formula	method	remark	Eth (thermochemical, 0 K) [eV]
gas-phase dissociative electron attachment e⁻ + Mo(NMe2) → Mo + NMe2⁻	r2SCAN-D4//ωB97X-D3(BJ)	not checked against measurements	1.66